IrLa₂Mg₄Rh (Amm2), (100) slab, terminated by half a plane of Mg over Mg and LaIr and, on the other side, terminated by half a plane of Mg over LaRh; r2SCAN; mean surface energy γ 0.97 J m⁻²; tensile surface stress averaged over both faces and all in-plane directions 0.9 N/m
olivine-type calcium thiosilicate, (010) slab, terminated by half a plane of Ca over S; r2SCAN; mean surface energy γ 0.65 J m⁻²; occupied surface-state energy relative to the VBM 0.71 eV; tensile surface stress averaged over both faces and all in-plane directions 0.2 N/m
MnPd₅ (P6̄2m), (101̄1) slab, terminated by Pd over Pd, Pd, Pd and Pd and, on the other side, terminated by Mn over Pd; r2SCAN; mean surface energy γ 1.80 J m⁻²; tensile surface stress averaged over both faces and all in-plane directions 1.4 N/m
Nb₃S₅ (P1), (001) slab, terminated by S over S, Nb, S, S, Nb and 2 S and, on the other side, terminated by Nb over S; r2SCAN; mean surface energy γ 1.06 J m⁻²; tensile surface stress averaged over both faces and all in-plane directions 0.1 N/m